- LaPd<sub>4</sub>In<sub>3</sub> in R-3m, #166: r²SCAN (ρλ)_max (worst transport axis) 24.0 ×10⁻¹⁶ Ω m²
- La2NiZn in P21/m: r²SCAN (ρλ)_max (worst transport axis) 35.8 ×10⁻¹⁶ Ω m²